{"compound": "ordered Cd0.25Hg0.25Zn0.5Se", "space_group": "P3m1", "method": "HLE17", "hole effective mass mh* harmonically averaged over directions [m0]": 0.334}
{"compound": "AuKCl2", "space_group": "R-3m", "method": "r2SCAN", "remark": "doubtful", "hole effective mass mh* harmonically averaged over directions [m0]": 2.319}
{"compound": "Al2CO", "space_group": "I-42d", "method": "PBEsol", "hole effective mass mh* harmonically averaged over directions [m0]": 1.279, "G_VRH [GPa]": 77.74, "E_Hill [GPa]": 200.6, "c11 [GPa]": 196.9, "c12 [GPa]": 147.6}
{"compound": "ordered ZnSn0.5Si0.5N2", "space_group": "Pm", "method": "r2SCAN", "remark": "doubtful: the gap is so narrow that the bands may be inverted", "hole effective mass mh* harmonically averaged over directions [m0]": 1.045}
{"compound": "Sr3AsBr3", "space_group": "Pm-3m", "method": "SG4", "hole effective mass mh* harmonically averaged over directions [m0]": 0.342, "G_VRH [GPa]": 19.75, "E_Hill [GPa]": 49.05, "c11 [GPa]": 78.69, "c12 [GPa]": 8.14}
{"compound": "ScZn2SbS3O3", "space_group": "P1", "method": "SCAN+rVV10", "hole effective mass mh* harmonically averaged over directions [m0]": 1.357}
{"compound": "Bi2AuAgO4", "space_group": "C2/m", "method": "HSE06", "hole effective mass mh* harmonically averaged over directions [m0]": 1.490, "G_VRH [GPa]": 20.48, "E_Hill [GPa]": 53.41, "highest Γ-point phonon frequency of the simulation cell [1/cm]": 658.6, "mixing enthalpy with respect to C2/m AuBiO2 and C2/m AgBiO2 [meV atom⁻¹]": -3.350, "Hill-averaged Poisson ratio": 0.304}
{"compound": "ScLiBr4", "space_group": "P2/m", "method": "optB88-vdW", "remark": "doubtful", "hole effective mass mh* harmonically averaged over directions [m0]": 1.184}
{"compound": "Cs2PtCl2Br2", "space_group": "Pmm2", "method": "rev-vdW-DF2", "remark": "doubtful", "hole effective mass mh* harmonically averaged over directions [m0]": 4.564}
{"compound": "BSiPN4", "space_group": "R3", "method": "PBEsol", "hole effective mass mh* harmonically averaged over directions [m0]": 1.144, "G_VRH [GPa]": 87.03, "E_Hill [GPa]": 229.8, "c11 [GPa]": 444.8, "c12 [GPa]": 121.4}
{"compound": "ZnSr2AsSb", "space_group": "P21/m", "method": "PBEsol", "remark": "doubtful: the gap is so narrow that the bands may be inverted", "hole effective mass mh* harmonically averaged over directions [m0]": 0.143}
{"compound": "TaRbSBr4", "space_group": "C2", "method": "r2SCAN+D3(BJ)+SOC", "hole effective mass mh* harmonically averaged over directions [m0]": 1.789}
{"compound": "zinc zirconate (ZnZrO3)", "space_group": "R-3", "method": "r2SCAN+rVV10", "remark": "doubtful", "hole effective mass mh* harmonically averaged over directions [m0]": 1.679}
{"compound": "Na6K3As2P", "space_group": "Immm", "method": "r2SCAN", "hole effective mass mh* harmonically averaged over directions [m0]": 0.356, "highest Γ-point phonon frequency of the simulation cell [1/cm]": 207.7, "mixing enthalpy with respect to Fm-3m KNa2P and Fm-3m KNa2As [meV atom⁻¹]": 1.098}
{"compound": "NaBiSn2O6", "space_group": "R3", "method": "r2SCAN+D3(BJ)-ATM", "hole effective mass mh* harmonically averaged over directions [m0]": 1.729}
{"compound": "ordered Rb0.5Cs0.5YS2", "space_group": "P-6m2", "method": "BEEF-vdW", "hole effective mass mh* harmonically averaged over directions [m0]": 0.842, "G_VRH [GPa]": 25.12, "E_Hill [GPa]": 62.53, "c11 [GPa]": 78.29, "c12 [GPa]": 25.13}